Simulation summary

Within DFT (PBEsol), the rhombohedral AgCo(112̄0) surface [R3̄m] (8.0 Å slab) is found to have a magnetization M of 0.8 μ_B/atom.